First-principles data

According to r²SCAN+SOC, wolframite-type O4ScTa in P2/c, No. 13 has a VB spin splitting of 0.00 meV, a spin-splitting parameter α of the valence band of 0.00 eV Å, a conduction-band spin splitting of 0.00 meV and a spin-splitting coefficient α_CB of 0.00 eV Å.
According to r²SCAN+SOC, GaRbTe2 in I4/mcm, No. 140 has a VB spin splitting of 0.00 meV, a spin-splitting parameter α of the valence band of 0.00 eV Å, a conduction-band spin splitting of 0.00 meV and a spin-splitting coefficient α_CB of 0.00 eV Å.
At the r²SCAN+SOC level, KLiPbSe2 in C2/m, No. 12 shows a VB spin splitting of 0.00 meV, a spin-splitting parameter α of the valence band of 0.00 eV Å, a conduction-band spin splitting of 0.00 meV and a spin-splitting coefficient α_CB of 0.00 eV Å.
According to r²SCAN+SOC, Ba5FMg2Sb5 in Cmcm, No. 63 has a VB spin splitting of 0.00 meV, a spin-splitting parameter α of the valence band of 0.00 eV Å, a conduction-band spin splitting of 0.00 meV and a spin-splitting coefficient α_CB of 0.00 eV Å.
At the r²SCAN+SOC level, C10H18Cl2N2O4Zn in C2/c, No. 15 shows a VB spin splitting of 0.00 meV, a spin-splitting parameter α of the valence band of 0.00 eV Å, a conduction-band spin splitting of 0.00 meV and a spin-splitting coefficient α_CB of 0.00 eV Å.
At the r²SCAN+SOC level, C4H6N2O3 in P212121, No. 19 shows a VB spin splitting of 0.00 meV and a conduction-band spin splitting of 0.00 meV.
At the r²SCAN+SOC level, LaIrSe3 in Pnma shows a VB spin splitting of 0.00 meV, a spin-splitting parameter α of the valence band of 0.00 eV Å, a conduction-band spin splitting of 0.00 meV and a spin-splitting coefficient α_CB of 0.00 eV Å.
According to r²SCAN+SOC, F3O3TeTl3 in R3m, No. 160 has a VB spin splitting of 8 meV, a conduction-band spin splitting of 9 meV and a spin-splitting coefficient α_CB of 0.18 eV Å.
At the r²SCAN+SOC level, ordered Sn0.5Ge0.5I2 in P2/m, No. 10 shows a VB spin splitting of 0.00 meV, a spin-splitting parameter α of the valence band of 0.00 eV Å, a conduction-band spin splitting of 0.00 meV and a spin-splitting coefficient α_CB of 0.00 eV Å.
At the r²SCAN+SOC level, Pb2CdBr6 in P-3 shows a VB spin splitting of 0.00 meV, a spin-splitting parameter α of the valence band of 0.00 eV Å, a conduction-band spin splitting of 0.00 meV and a spin-splitting coefficient α_CB of 0.00 eV Å.
According to r²SCAN+SOC, AcCsMo2O8 in P-3m1, No. 164 has a VB spin splitting of 0.00 meV, a spin-splitting parameter α of the valence band of 0.00 eV Å, a conduction-band spin splitting of 0.00 meV and a spin-splitting coefficient α_CB of 0.00 eV Å.
At the r²SCAN+SOC level, Hg3Na2S4 in Pbca, No. 61 shows a VB spin splitting of 0.00 meV, a spin-splitting parameter α of the valence band of 0.00 eV Å, a conduction-band spin splitting of 0.00 meV and a spin-splitting coefficient α_CB of 0.00 eV Å.